Simulation summary

monoclinic HfO2, O-site Se (Se_O), charge +1, spin 1/2, on the O site with 3 Hf at a mean 2.08 Å, about C1 symmetry, nucleus: O with 3 Hf at 2.08 to 2.16 Å, 3.02 Å from the atom with the most spin by HSE06 (remark: this charge is never the stable one) -> p-projected spin magnetization within the atom's PAW sphere 0.019 electrons